Calculated properties

| compound | theory | remark | result |
|---|---|---|---|
| TiSi contact to GaP(110) | r²SCAN | - | interfacial energy 1.15 J m-2 |
| BN(0001) [P63/mmc] covered by Si3N4(10-10) [P63/m] | r2SCAN+rVV10 | - | work of separation W_sep 0.580 J m-2; shortest distance across the interface 1.99 angstrom; interface dipole barrier 1.73 eV |
| CaSe(100) [Fm-3m] covered by La2O2S(0001) [P-3m1] | r2SCAN+rVV10 | - | work of separation W_sep 0.707 J m-2; shortest distance across the interface 2.26 angstrom; interface dipole barrier -0.722 eV |
| P63/mmc Zr(10-10) on R-3m MgCN2(01-12) | r2SCAN+rVV10 with HSE06 band edges | this method failed a lab check: a barrier's change between two metals on one substrate | n-type Schottky barrier 1.98 eV; p-type Schottky barrier 3.05 eV |
| GaAs0.75Sb0.25/In0.3125Al0.6875As heterostructure on a (001) GaAs0.75Sb0.25 substrate | HSE06 + SOC | - | CBM of In0.3125Al0.6875As relative to GaAs0.75Sb0.25 0.442 eV; VBM of GaAs0.75Sb0.25 relative to In0.3125Al0.6875As 0.595 eV; theoretical bandgap of GaAs0.75Sb0.25 0.863 eV; theoretical bandgap of In0.3125Al0.6875As 1.90 eV |
| FeSi(100) [P213]/CdTe(100) [F-43m], coincidence cell 2 | r2SCAN+rVV10 with HSE06 band edges | - | VBM of FeSi relative to CdTe -0.0352 eV; CBM of FeSi relative to CdTe 0.129 eV |
| SiB3(100) [Imma] covered by SnSe(010) [Cmcm] | r2SCAN+rVV10 | - | work of separation W_sep 1.99 J m-2; shortest distance across the interface 2.05 angstrom; interface dipole barrier -0.646 eV |
| BaHfN2(001) [P4/nmm]/CuAlO2(10-10) [P63/mmc] | r2SCAN+rVV10 with HSE06 band edges | - | VBM of BaHfN2 relative to CuAlO2 2.77 eV; CBM of BaHfN2 relative to CuAlO2 1.41 eV |
| Pm-3m MgPd(110) on Pm-3m MgAu(110) | r2SCAN+rVV10 | - | work of separation W_sep 2.48 J m-2; shortest distance across the interface 2.74 angstrom; contact potential difference Φ(MgPd) − Φ(MgAu) -0.0496 eV |
| BaO(100) [Fm-3m]/FeSi(100) [P213] | r2SCAN+rVV10 with HSE06 band edges | - | VBM of BaO relative to FeSi -1.78 eV; CBM of BaO relative to FeSi -0.00931 eV |
| Zr2Si(211) [I4/mcm] covered by Mg(0001) [P63/mmc], coincidence cell 4 | r2SCAN+rVV10 | - | work of separation W_sep 2.09 J m-2; shortest distance across the interface 2.61 angstrom; contact potential difference Φ(Mg) − Φ(Zr2Si) -0.185 eV |
| Pnma TiSi(110) on F-43m LuNiSb(110) | r2SCAN+rVV10 with HSE06 band edges | this method failed a lab check: a barrier's change between two metals on one substrate | n-type Schottky barrier 0.230 eV; p-type Schottky barrier 0.114 eV |